First-principles data

At the SevenNet-0 (machine-learned potential) level, VNi7Ge2 (#139) (at 2 gigapascals) shows a mean atomic volume of 13 Å^3/atom. According to PBEsol, Ba4TiRuO8 (#65) (uniaxial strain ε = -1.5% along [010]) has a mean atomic volume of 15 Å^3/atom. According to PBEsol, In2AlGaSe4 (#1) (-1.6% isotropic strain within the (010) plane) has a mean atomic volume of 25 Å^3/atom. At the HSE06 level, MgAg2ZrSe4 (#82) (+3.6% isotropic strain within the (001) plane) shows a mean atomic volume of 28 Å^3/atom.